Calculated properties

Crystal; Symmetry; System; Theory; Remark; Surface energy [J/m2]
RhCoNiAl3; P4mm; (110) surface, 4.1 Å film; PBEsol; -; 2.14
In3Ni(1 0 0); #136; slab thickness = 6.8 Å; HSEsol; doubtful: it includes the strain energy of another functional's geometry; 0.99
InS2Sc(11-20); #194; slab thickness = 9.2 Å; HSEsol; doubtful: it includes the strain energy of another functional's geometry; 0.69
Co2Ni2Pd3(11-20); #160; slab thickness = 6.5 Å; PBEsol; -; 2.08
AgMgSn(1 1 0); #216; slab thickness = 13.7 Å; LDA; doubtful: it includes the strain energy of another functional's geometry; 0.94
Ag2CaMg5(1 0 0); #71; slab thickness = 5.4 Å; rMS-RPBEl; doubtful: it includes the strain energy of another functional's geometry; 0.71
La4InTe3; I4/mmm; (100) surface, 9.6 Å film; r2SCAN+SOC; doubtful: it includes the strain energy of another functional's geometry; 0.53
La2YNi; Pnma; (100) surface, 10.4 Å film; LDA; doubtful: it includes the strain energy of another functional's geometry; 1.25
TaV2N; C2/m; (010) surface, 6.5 Å film; r²SCAN; -; 2.44
HfPd4Sc3(11-20); #166; slab thickness = 4.6 Å; HSE06; doubtful: it includes the strain energy of another functional's geometry; 1.29
Cu3Ti(1 0 0); #59; slab thickness = 4.3 Å; WC; doubtful: it includes the strain energy of another functional's geometry; 2.10
Ru3V(0001); #194; slab thickness = 8.4 Å; LDA; doubtful: it includes the strain energy of another functional's geometry; 2.68
TiNb2Zn6; P6/mmm; (10-10) surface, 12.6 Å film; WC; doubtful: it includes the strain energy of another functional's geometry; 2.16
Mn2CoZn; P4mm; (110) surface, 6.0 Å film; HISS; doubtful: it includes the strain energy of another functional's geometry; 0.84
Fe2MnNi3(1 0 1); #123; slab thickness = 4.8 Å; SCAN+rVV10; doubtful: it includes the strain energy of another functional's geometry; 2.61
NTi3(10-10); #167; slab thickness = 7.3 Å; PET-MAD-S 1.6 (machine-learned potential); -; 2.62
AuBaPd2(10-10); #166; slab thickness = 5.3 Å; MS-B86bl; doubtful: it includes the strain energy of another functional's geometry; 0.93
CuPSr(11-20); #187; slab thickness = 10.1 Å; PBEsol; -; 1.05
CsFe2Se3(1 1 0); #63; slab thickness = 7.4 Å; PBEsol; -; 0.14
MgBe2N2; P-3m1; (10-11) surface, 11.4 Å film; MACE-MPA-0 (machine-learned potential); -; 1.42
GdFeO3-type BiMnO3(1 0 0); -; slab thickness = 5.6 Å; PBEsol; -; 0.65
ScPdAu4; C2/m; (010) surface, 12.9 Å film; HSE12s; doubtful: it includes the strain energy of another functional's geometry; 1.16
NbNi2TiZn2(10-10); #164; slab thickness = 14.7 Å; N12; doubtful: it includes the strain energy of another functional's geometry; 2.40
Bi3La7N2(1 0 0); #65; slab thickness = 7.7 Å; BEEF-vdW; doubtful: it includes the strain energy of another functional's geometry; 0.70
FSeTl3(0 1 0); #11; slab thickness = 8.5 Å; BEEF-vdW; doubtful: it includes the strain energy of another functional's geometry; 0.09
BeSe4Zn3(1 0 0); #121; slab thickness = 8.3 Å; WC; doubtful: it includes the strain energy of another functional's geometry; 1.26
PdRhYZn(1 1 0); #216; slab thickness = 4.5 Å; PBEsol; -; 1.12
Mg2Si; P4/nmm; (100) surface, 8.3 Å film; BLYP; doubtful: it includes the strain energy of another functional's geometry; 0.53
Hf3Te(1 0 0); #82; slab thickness = 11.1 Å; PBEsol; -; 1.74
In2IrMg4Pd(11-20); #187; slab thickness = 4.6 Å; PBEsol; -; 0.94
pyrite-type O2Pt(1 1 1); -; slab thickness = 8.5 Å; MACE-MPA-0 (machine-learned potential); -; 1.00
Nb2Co3Zn2; R-3m; (0001) surface, 19.0 Å film; PBEsol; -; 1.25